Relaxed structures from a DFT study of a neutral Te atom on Si's site in clean Si(001)-2×1, strained by +1.5% in its plane

They can include metastable forms and reference structures, such as a clean host or a free molecule. Learned potentials proposed many of the starting structures, and made any amorphous part.

A slab (H32Si223Te), relaxed in r2SCAN+rVV10 with the first 64 atoms held:
256
Lattice="15.6054 0 0 0 15.6054 0 0 0 30" pbc="T T F"
H 1.144 1.951 6
H 2.758 1.951 6
H 5.045 1.951 6
H 6.659 1.951 6
H 8.946 1.951 6
H 10.56 1.951 6
H 12.848 1.951 6
H 14.462 1.951 6
H 1.144 5.852 6
H 2.758 5.852 6
H 5.045 5.852 6
H 6.659 5.852 6
H 8.946 5.852 6
H 10.56 5.852 6
H 12.848 5.852 6
H 14.462 5.852 6
H 1.144 9.753 6
H 2.758 9.753 6
H 5.045 9.753 6
H 6.659 9.753 6
H 8.946 9.753 6
H 10.56 9.753 6
H 12.848 9.753 6
H 14.462 9.753 6
H 1.144 13.655 6
H 2.758 13.655 6
H 5.045 13.655 6
H 6.659 13.655 6
H 8.946 13.655 6
H 10.56 13.655 6
H 12.848 13.655 6
H 14.462 13.655 6
Si 0 1.951 6.955
Si 3.901 1.951 6.955
Si 7.803 1.951 6.955
Si 11.704 1.951 6.955
Si 0 5.852 6.955
Si 3.901 5.852 6.955
Si 7.803 5.852 6.955
Si 11.704 5.852 6.955
Si 0 9.753 6.955
Si 3.901 9.753 6.955
Si 7.803 9.753 6.955
Si 11.704 9.753 6.955
Si 0 13.655 6.955
Si 3.901 13.655 6.955
Si 7.803 13.655 6.955
Si 11.704 13.655 6.955
Si 0 0 8.3
Si 3.901 0 8.3
Si 7.803 0 8.3
Si 11.704 0 8.3
Si 0 3.901 8.3
Si 3.901 3.901 8.3
Si 7.803 3.901 8.3
Si 11.704 3.901 8.3
Si 0 7.803 8.3
Si 3.901 7.803 8.3
Si 7.803 7.803 8.3
Si 11.704 7.803 8.3
Si 0 11.704 8.3
Si 3.901 11.704 8.3
Si 7.803 11.704 8.3
Si 11.704 11.704 8.3
Si 1.951 0 9.639
Si 5.852 0 9.646
Si 9.754 0 9.639
Si 13.655 0 9.646
Si 1.951 3.901 9.639
Si 5.852 3.901 9.646
Si 9.753 3.901 9.639
Si 13.655 3.901 9.646
Si 1.951 7.803 9.639
Si 5.852 7.803 9.646
Si 9.754 7.803 9.639
Si 13.655 7.803 9.646
Si 1.951 11.704 9.639
Si 5.852 11.704 9.646
Si 9.753 11.704 9.639
Si 13.655 11.704 9.646
Si 1.951 1.95 10.979
Si 5.852 1.951 10.993
Si 9.753 1.95 10.979
Si 13.655 1.95 10.993
Si 1.951 5.852 10.978
Si 5.852 5.852 10.993
Si 9.753 5.852 10.978
Si 13.654 5.852 10.993
Si 1.951 9.753 10.979
Si 5.852 9.753 10.993
Si 9.753 9.753 10.979
Si 13.654 9.753 10.993
Si 1.951 13.655 10.979
Si 5.852 13.655 10.993
Si 9.753 13.655 10.979
Si 13.655 13.655 10.993
Si 0.008 1.95 12.329
Si 7.811 1.95 12.329
Si 3.893 1.95 12.33
Si 11.696 1.951 12.329
Si 0.008 5.852 12.329
Si 3.893 5.852 12.329
Si 7.811 5.852 12.329
Si 11.695 5.852 12.329
Si 0.008 9.753 12.329
Si 3.893 9.754 12.329
Si 7.811 9.753 12.329
Si 11.695 9.754 12.329
Si 0.008 13.655 12.329
Si 3.893 13.655 12.33
Si 7.811 13.655 12.329
Si 11.695 13.655 12.329
Si 0.009 0 13.674
Si 3.888 0 13.675
Si 7.812 0 13.674
Si 11.688 0 13.673
Si 0.016 3.901 13.671
Si 3.892 3.901 13.673
Si 7.819 3.901 13.672
Si 11.695 3.902 13.673
Si 0.008 7.802 13.673
Si 3.885 7.803 13.672
Si 7.811 7.802 13.673
Si 11.687 7.803 13.672
Si 0.016 11.704 13.671
Si 3.892 11.705 13.673
Si 7.819 11.704 13.672
Si 11.695 11.704 13.673
Si 1.948 0 15.044
Si 5.849 0 14.994
Si 9.749 0 15.045
Si 13.649 0 14.99
Si 1.954 3.901 15.043
Si 5.857 3.901 14.988
Si 9.757 3.901 15.044
Si 13.66 3.901 14.989
Si 1.946 7.803 15.044
Si 5.846 7.803 14.99
Si 9.749 7.803 15.044
Si 13.649 7.803 14.988
Si 1.954 11.704 15.043
Si 5.857 11.705 14.988
Si 9.757 11.704 15.044
Si 13.66 11.704 14.989
Si 5.855 1.953 16.325
Si 13.655 1.951 16.322
Si 5.851 5.851 16.32
Si 13.654 5.852 16.32
Si 5.851 9.755 16.32
Si 13.654 9.753 16.32
Si 5.855 13.652 16.324
Si 13.655 13.654 16.322
Si 1.95 1.951 16.398
Si 9.754 1.951 16.4
Si 1.949 5.852 16.399
Si 9.753 5.852 16.399
Si 1.949 9.754 16.399
Si 9.753 9.754 16.399
Si 1.95 13.654 16.398
Si 9.754 13.654 16.4
Si 15.565 1.95 17.704
Si 3.943 1.952 17.703
Si 7.765 1.953 17.709
Si 11.745 1.951 17.705
Si 11.745 5.849 17.703
Si 3.941 5.85 17.702
Si 7.76 5.851 17.702
Si 15.562 5.853 17.704
Si 3.941 9.755 17.702
Si 7.76 9.755 17.703
Si 11.745 9.755 17.703
Si 15.562 9.753 17.704
Si 3.943 13.653 17.703
Si 7.765 13.653 17.709
Si 11.745 13.654 17.705
Si 15.565 13.656 17.703
Si 3.983 0 19.041
Si 11.787 -0.001 19.045
Si 3.934 3.902 19.05
Si 15.521 3.901 19.043
Si 3.981 7.802 19.041
Si 7.762 7.803 19.042
Si 11.788 7.802 19.04
Si 3.934 11.703 19.05
Si 15.521 11.705 19.043
Si 7.77 0 19.051
Si 15.571 0 19.05
Si 7.729 3.906 19.053
Si 11.739 3.9 19.051
Si 15.569 7.803 19.051
Si 7.729 11.7 19.053
Si 11.739 11.705 19.051
Si 9.781 7.802 20.249
Si 1.985 0.001 20.262
Si 9.787 -0.001 20.265
Si 1.915 3.903 20.263
Si 9.73 3.908 20.281
Si 1.983 7.804 20.263
Si 1.915 11.705 20.263
Si 9.73 11.696 20.281
Si 5.877 0 20.507
Si 13.682 0 20.513
Si 5.826 3.898 20.511
Si 13.627 3.9 20.511
Si 5.875 7.803 20.508
Si 13.679 7.803 20.512
Si 5.826 11.707 20.511
Si 13.627 11.705 20.511
Si 9.755 1.947 21.582
Si 1.948 1.951 21.576
Si 1.948 5.853 21.578
Si 9.758 5.871 21.574
Si 9.758 9.732 21.574
Si 1.947 9.754 21.578
Si 1.948 13.656 21.577
Si 9.755 13.657 21.582
Si 5.846 1.947 21.902
Si 13.651 1.95 21.905
Si 5.839 5.854 21.901
Si 13.645 5.85 21.901
Si 5.839 9.751 21.901
Si 13.645 9.755 21.901
Si 5.846 13.659 21.902
Si 13.651 13.656 21.906
Si 7.945 5.707 23.043
Si 7.945 9.898 23.043
Si 3.775 1.848 23.116
Si 11.581 1.848 23.123
Si 7.917 2.041 23.11
Si 0.119 2.05 23.115
Si 0.114 5.748 23.114
Si 3.773 5.955 23.122
Si 11.572 5.966 23.118
Si 11.571 9.641 23.116
Si 3.773 9.651 23.121
Si 0.114 9.855 23.113
Si 0.118 13.553 23.116
Si 7.917 13.564 23.109
Si 3.775 13.759 23.117
Si 11.581 13.759 23.124
Si 0.998 -0.001 23.845
Si 8.805 0 23.848
Si 2.897 3.9 23.846
Si 10.697 3.909 23.812
Si 0.993 7.801 23.841
Si 2.897 11.706 23.845
Si 10.696 11.699 23.812
Si 3.225 0.001 24.532
Si 11.027 0.001 24.532
Si 0.67 3.9 24.527
Si 8.474 3.9 24.486
Si 3.218 7.803 24.534
Si 0.671 11.703 24.527
Si 8.474 11.706 24.486
Te 8.421 7.802 24.565
Si 11.157 7.804 24.641

A slab (H32Si223Te), relaxed in r2SCAN+rVV10 with the first 64 atoms held:
256
Lattice="15.6054 0 0 0 15.6054 0 0 0 30" pbc="T T F"
H 1.144 1.951 6
H 2.758 1.951 6
H 5.045 1.951 6
H 6.659 1.951 6
H 8.946 1.951 6
H 10.56 1.951 6
H 12.848 1.951 6
H 14.462 1.951 6
H 1.144 5.852 6
H 2.758 5.852 6
H 5.045 5.852 6
H 6.659 5.852 6
H 8.946 5.852 6
H 10.56 5.852 6
H 12.848 5.852 6
H 14.462 5.852 6
H 1.144 9.753 6
H 2.758 9.753 6
H 5.045 9.753 6
H 6.659 9.753 6
H 8.946 9.753 6
H 10.56 9.753 6
H 12.848 9.753 6
H 14.462 9.753 6
H 1.144 13.655 6
H 2.758 13.655 6
H 5.045 13.655 6
H 6.659 13.655 6
H 8.946 13.655 6
H 10.56 13.655 6
H 12.848 13.655 6
H 14.462 13.655 6
Si 0 1.951 6.955
Si 3.901 1.951 6.955
Si 7.803 1.951 6.955
Si 11.704 1.951 6.955
Si 0 5.852 6.955
Si 3.901 5.852 6.955
Si 7.803 5.852 6.955
Si 11.704 5.852 6.955
Si 0 9.753 6.955
Si 3.901 9.753 6.955
Si 7.803 9.753 6.955
Si 11.704 9.753 6.955
Si 0 13.655 6.955
Si 3.901 13.655 6.955
Si 7.803 13.655 6.955
Si 11.704 13.655 6.955
Si 0 0 8.3
Si 3.901 0 8.3
Si 7.803 0 8.3
Si 11.704 0 8.3
Si 0 3.901 8.3
Si 3.901 3.901 8.3
Si 7.803 3.901 8.3
Si 11.704 3.901 8.3
Si 0 7.803 8.3
Si 3.901 7.803 8.3
Si 7.803 7.803 8.3
Si 11.704 7.803 8.3
Si 0 11.704 8.3
Si 3.901 11.704 8.3
Si 7.803 11.704 8.3
Si 11.704 11.704 8.3
Si 1.951 0 9.638
Si 5.852 0 9.646
Si 9.753 0 9.638
Si 13.654 0 9.646
Si 1.951 3.901 9.639
Si 5.852 3.901 9.646
Si 9.754 3.901 9.639
Si 13.655 3.901 9.647
Si 1.95 7.803 9.638
Si 5.852 7.803 9.646
Si 9.753 7.803 9.639
Si 13.655 7.803 9.646
Si 1.951 11.704 9.639
Si 5.852 11.704 9.646
Si 9.754 11.704 9.639
Si 13.655 11.704 9.646
Si 1.951 1.95 10.979
Si 5.852 1.95 10.993
Si 9.753 1.95 10.978
Si 13.654 1.95 10.993
Si 1.951 5.853 10.979
Si 5.852 5.852 10.993
Si 9.754 5.852 10.979
Si 13.655 5.852 10.993
Si 1.951 9.753 10.979
Si 5.852 9.753 10.993
Si 9.754 9.753 10.979
Si 13.655 9.753 10.993
Si 1.95 13.656 10.979
Si 5.852 13.655 10.992
Si 9.753 13.655 10.979
Si 13.654 13.655 10.993
Si 0.008 1.949 12.329
Si 3.893 1.95 12.329
Si 11.695 1.95 12.329
Si 7.811 1.95 12.329
Si 0.008 5.852 12.329
Si 3.893 5.853 12.329
Si 7.811 5.852 12.329
Si 11.695 5.853 12.329
Si 0.008 9.753 12.329
Si 3.893 9.753 12.329
Si 7.812 9.753 12.329
Si 11.695 9.753 12.33
Si 0.008 13.656 12.329
Si 3.893 13.656 12.329
Si 7.811 13.655 12.329
Si 11.695 13.656 12.329
Si 0.012 0 13.675
Si 3.892 0 13.674
Si 7.819 0 13.673
Si 11.694 0 13.675
Si 0.01 3.9 13.67
Si 3.886 3.902 13.67
Si 7.812 3.901 13.673
Si 11.688 3.901 13.671
Si 0.015 7.803 13.675
Si 3.893 7.803 13.674
Si 7.82 7.802 13.673
Si 11.696 7.803 13.675
Si 0.01 11.705 13.671
Si 3.886 11.705 13.671
Si 7.812 11.704 13.673
Si 11.688 11.705 13.672
Si 1.953 0 15.043
Si 5.858 0 14.991
Si 9.756 0 15.046
Si 13.655 0 14.996
Si 1.948 3.901 15.04
Si 5.847 3.901 14.988
Si 9.75 3.901 15.043
Si 13.651 3.9 14.985
Si 1.955 7.803 15.044
Si 5.859 7.803 14.99
Si 9.758 7.803 15.045
Si 13.659 7.803 14.993
Si 1.948 11.705 15.041
Si 5.847 11.705 14.988
Si 9.75 11.705 15.044
Si 13.651 11.706 14.986
Si 5.852 1.952 16.321
Si 13.65 1.955 16.324
Si 13.657 5.846 16.32
Si 5.855 5.851 16.321
Si 5.855 9.755 16.321
Si 13.656 9.759 16.32
Si 5.853 13.654 16.322
Si 13.65 13.65 16.325
Si 1.949 1.951 16.396
Si 9.752 1.951 16.401
Si 1.952 5.85 16.397
Si 9.757 5.851 16.399
Si 1.951 9.756 16.398
Si 9.756 9.755 16.4
Si 1.949 13.654 16.397
Si 9.752 13.654 16.401
Si 3.941 1.947 17.7
Si 7.761 1.953 17.705
Si 11.741 1.955 17.709
Si 15.563 1.955 17.701
Si 3.944 5.85 17.701
Si 7.764 5.848 17.704
Si 11.749 5.845 17.703
Si 15.566 5.849 17.702
Si 3.944 9.755 17.701
Si 7.764 9.758 17.704
Si 11.749 9.76 17.704
Si 15.566 9.757 17.702
Si 11.74 13.649 17.711
Si 3.941 13.658 17.701
Si 7.761 13.653 17.707
Si 15.563 13.651 17.702
Si 3.934 0 19.049
Si 7.719 0.001 19.043
Si 11.737 0.001 19.044
Si 15.524 0.001 19.036
Si 3.982 3.897 19.04
Si 3.933 7.802 19.043
Si 7.73 7.803 19.037
Si 11.759 7.802 19.029
Si 15.526 7.802 19.038
Si 3.982 11.708 19.041
Si 7.777 3.9 19.057
Si 11.773 3.902 19.063
Si 15.566 3.901 19.052
Si 7.777 11.705 19.058
Si 11.771 11.702 19.066
Si 15.565 11.704 19.052
Si 9.746 7.802 20.234
Si 1.915 0 20.261
Si 9.722 0.002 20.256
Si 1.983 3.9 20.262
Si 9.777 3.903 20.308
Si 1.918 7.803 20.262
Si 1.982 11.705 20.261
Si 9.775 11.701 20.312
Si 5.822 0 20.511
Si 13.629 0.001 20.5
Si 5.88 3.888 20.505
Si 13.678 3.904 20.52
Si 5.828 7.801 20.496
Si 13.638 7.801 20.506
Si 5.88 11.716 20.507
Si 13.677 11.701 20.521
Si 9.74 1.933 21.592
Si 1.95 1.95 21.576
Si 1.948 5.851 21.575
Si 9.799 5.888 21.57
Si 9.796 9.716 21.575
Si 1.947 9.755 21.575
Si 1.949 13.655 21.575
Si 9.738 13.674 21.59
Si 5.853 1.944 21.913
Si 13.661 1.943 21.897
Si 5.819 5.85 21.881
Si 13.646 5.858 21.906
Si 13.648 9.746 21.906
Si 5.817 9.752 21.882
Si 5.853 13.661 21.913
Si 13.663 13.664 21.896
Si 7.933 5.812 23.001
Si 7.93 9.784 23.006
Si 0.122 1.844 23.117
Si 7.919 1.804 23.137
Si 11.591 2.02 23.111
Si 3.776 2.052 23.117
Si 3.768 5.744 23.122
Si 11.573 5.891 23.115
Si 0.117 5.953 23.11
Si 0.117 9.649 23.112
Si 11.575 9.704 23.115
Si 3.767 9.861 23.123
Si 3.775 13.554 23.116
Si 11.591 13.6 23.105
Si 0.123 13.758 23.116
Si 7.919 13.804 23.134
Si 2.894 0 23.844
Si 8.823 3.827 23.837
Si 0.995 3.9 23.841
Si 2.898 7.803 23.847
Si 0.996 11.702 23.842
Si 8.804 11.774 23.844
Si 10.673 0.007 23.864
Si 11.019 11.671 24.336
Si 11.037 3.937 24.376
Si 3.221 3.896 24.536
Si 0.673 7.8 24.523
Si 11.257 7.798 24.516
Si 3.222 11.71 24.537
Si 0.671 15.603 24.536
Si 8.45 0.001 24.596
Te 8.564 7.795 24.614

A slab (H32Si223Te), relaxed in r2SCAN+rVV10 with the first 64 atoms held:
256
Lattice="15.6054 0 0 0 15.6054 0 0 0 30" pbc="T T F"
H 1.144 1.951 6
H 2.758 1.951 6
H 5.045 1.951 6
H 6.659 1.951 6
H 8.946 1.951 6
H 10.56 1.951 6
H 12.848 1.951 6
H 14.462 1.951 6
H 1.144 5.852 6
H 2.758 5.852 6
H 5.045 5.852 6
H 6.659 5.852 6
H 8.946 5.852 6
H 10.56 5.852 6
H 12.848 5.852 6
H 14.462 5.852 6
H 1.144 9.753 6
H 2.758 9.753 6
H 5.045 9.753 6
H 6.659 9.753 6
H 8.946 9.753 6
H 10.56 9.753 6
H 12.848 9.753 6
H 14.462 9.753 6
H 1.144 13.655 6
H 2.758 13.655 6
H 5.045 13.655 6
H 6.659 13.655 6
H 8.946 13.655 6
H 10.56 13.655 6
H 12.848 13.655 6
H 14.462 13.655 6
Si 0 1.951 6.955
Si 3.901 1.951 6.955
Si 7.803 1.951 6.955
Si 11.704 1.951 6.955
Si 0 5.852 6.955
Si 3.901 5.852 6.955
Si 7.803 5.852 6.955
Si 11.704 5.852 6.955
Si 0 9.753 6.955
Si 3.901 9.753 6.955
Si 7.803 9.753 6.955
Si 11.704 9.753 6.955
Si 0 13.655 6.955
Si 3.901 13.655 6.955
Si 7.803 13.655 6.955
Si 11.704 13.655 6.955
Si 0 0 8.3
Si 3.901 0 8.3
Si 7.803 0 8.3
Si 11.704 0 8.3
Si 0 3.901 8.3
Si 3.901 3.901 8.3
Si 7.803 3.901 8.3
Si 11.704 3.901 8.3
Si 0 7.803 8.3
Si 3.901 7.803 8.3
Si 7.803 7.803 8.3
Si 11.704 7.803 8.3
Si 0 11.704 8.3
Si 3.901 11.704 8.3
Si 7.803 11.704 8.3
Si 11.704 11.704 8.3
Si 1.95 0 9.64
Si 5.852 0 9.646
Si 9.753 0 9.638
Si 13.654 0 9.646
Si 1.951 3.901 9.639
Si 5.853 3.901 9.646
Si 9.754 3.901 9.638
Si 13.654 3.901 9.646
Si 1.95 7.802 9.639
Si 5.852 7.803 9.646
Si 9.753 7.803 9.638
Si 13.654 7.802 9.646
Si 1.951 11.704 9.64
Si 5.852 11.704 9.646
Si 9.754 11.704 9.639
Si 13.654 11.704 9.646
Si 1.951 1.951 10.98
Si 5.853 1.951 10.992
Si 9.754 1.951 10.978
Si 13.654 1.951 10.992
Si 1.95 5.852 10.98
Si 5.853 5.852 10.992
Si 9.754 5.852 10.978
Si 13.654 5.852 10.992
Si 1.951 9.752 10.98
Si 5.853 9.753 10.992
Si 9.754 9.753 10.978
Si 13.654 9.753 10.992
Si 1.95 13.656 10.981
Si 5.853 13.655 10.992
Si 9.753 13.655 10.978
Si 13.653 13.655 10.991
Si 0.007 1.951 12.329
Si 3.895 1.951 12.328
Si 7.812 1.951 12.329
Si 11.695 1.951 12.329
Si 0.006 5.851 12.329
Si 3.895 5.852 12.329
Si 7.812 5.851 12.329
Si 11.695 5.853 12.329
Si 0.006 9.752 12.329
Si 3.896 9.752 12.329
Si 7.812 9.753 12.329
Si 11.695 9.753 12.329
Si 0.004 13.656 12.329
Si 3.896 13.656 12.329
Si 7.812 13.654 12.329
Si 11.695 13.656 12.329
Si 0.009 0.001 13.673
Si 3.896 0.002 13.673
Si 7.82 0 13.672
Si 11.693 0.001 13.674
Si 0.005 3.901 13.674
Si 3.889 3.902 13.672
Si 7.813 3.901 13.674
Si 11.687 3.902 13.673
Si 0.011 7.801 13.673
Si 3.896 7.802 13.674
Si 7.821 7.802 13.672
Si 11.695 7.803 13.674
Si 0.005 11.704 13.67
Si 3.89 11.704 13.671
Si 7.813 11.703 13.673
Si 11.687 11.704 13.671
Si 5.861 0 14.991
Si 9.757 0 15.046
Si 13.653 0.005 14.996
Si 1.948 3.901 15.037
Si 5.85 3.9 14.992
Si 9.75 3.901 15.046
Si 13.646 3.902 14.993
Si 1.954 7.802 15.038
Si 5.862 7.801 14.992
Si 9.758 7.803 15.046
Si 13.656 7.802 14.995
Si 1.948 11.706 15.033
Si 5.852 11.703 14.992
Si 9.75 11.704 15.044
Si 13.647 11.704 14.989
Si 1.952 15.604 15.034
Si 5.858 1.95 16.327
Si 13.64 1.957 16.332
Si 5.86 5.85 16.326
Si 13.647 5.85 16.329
Si 5.86 9.751 16.325
Si 13.651 9.755 16.324
Si 5.858 13.655 16.324
Si 13.653 13.655 16.321
Si 1.942 1.948 16.387
Si 9.752 1.951 16.403
Si 1.949 5.851 16.391
Si 9.756 5.852 16.401
Si 1.949 9.757 16.385
Si 9.757 9.754 16.401
Si 1.954 13.654 16.388
Si 9.755 13.654 16.399
Si 3.933 1.933 17.687
Si 7.768 1.948 17.716
Si 11.729 1.956 17.725
Si 15.56 1.952 17.697
Si 7.771 5.848 17.714
Si 3.942 5.852 17.695
Si 11.737 5.851 17.719
Si 15.565 5.853 17.698
Si 3.939 9.761 17.689
Si 7.771 9.757 17.712
Si 11.743 9.759 17.711
Si 15.569 9.762 17.694
Si 3.943 13.651 17.696
Si 7.767 13.651 17.708
Si 11.744 13.655 17.704
Si 15.571 13.656 17.691
Si 15.527 -0.001 19.033
Si 3.957 3.887 19.016
Si 15.557 3.902 19.041
Si 3.922 7.811 19.028
Si 15.527 7.809 19.03
Si 3.99 11.703 19.041
Si 15.582 11.711 19.038
Si 3.93 15.598 19.043
Si 7.778 3.9 19.063
Si 11.751 3.91 19.082
Si 7.747 7.799 19.054
Si 11.746 7.806 19.053
Si 7.781 11.705 19.059
Si 11.78 11.711 19.055
Si 7.732 15.6 19.056
Si 11.737 15.601 19.053
Si 1.968 3.894 20.253
Si 1.916 7.813 20.258
Si 9.743 7.84 20.298
Si 1.991 11.708 20.259
Si 9.786 11.713 20.292
Si 1.916 15.602 20.262
Si 9.732 15.565 20.282
Si 9.754 3.875 20.357
Si 5.86 3.85 20.468
Si 13.673 3.908 20.513
Si 5.819 7.844 20.477
Si 13.641 7.816 20.5
Si 5.887 11.7 20.509
Si 13.697 11.719 20.496
Si 5.819 15.584 20.502
Si 13.635 15.601 20.497
Si 1.923 5.851 21.549
Si 1.946 1.949 21.572
Si 9.763 1.886 21.606
Si 9.892 5.893 21.567
Si 1.964 9.76 21.576
Si 9.79 9.778 21.605
Si 9.761 13.642 21.612
Si 1.958 13.655 21.578
Si 5.64 5.839 21.741
Si 5.836 1.926 21.891
Si 13.658 1.943 21.88
Si 13.661 5.871 21.887
Si 5.872 9.761 21.917
Si 13.68 9.771 21.874
Si 5.861 13.642 21.905
Si 13.664 13.663 21.892
Si 7.885 1.691 23.119
Si 0.115 1.848 23.11
Si 3.77 2.048 23.109
Si 11.611 2.017 23.125
Si 3.712 5.741 23.119
Si 0.117 5.958 23.106
Si 0.13 9.664 23.103
Si 7.963 9.71 23.106
Si 3.792 9.863 23.117
Si 11.637 9.887 23.094
Si 3.788 13.549 23.114
Si 11.607 13.565 23.117
Si 7.924 13.739 23.127
Si 0.125 13.759 23.109
Si 11.629 5.8 23.166
Te 7.862 5.902 23.237
Si 9.059 3.568 23.603
Si 0.992 3.9 23.832
Si 2.89 7.821 23.835
Si 10.778 7.872 23.804
Si 1.005 11.711 23.84
Si 8.855 11.73 23.764
Si 2.904 15.598 23.838
Si 10.7 15.589 23.791
Si 0.68 0.001 24.519
Si 3.217 3.888 24.541
Si 0.669 7.81 24.515
Si 3.23 11.707 24.531
Si 11.06 11.716 24.528
Si 11.135 3.882 24.571
Si 8.491 15.536 24.585
Si 8.621 8.076 24.741
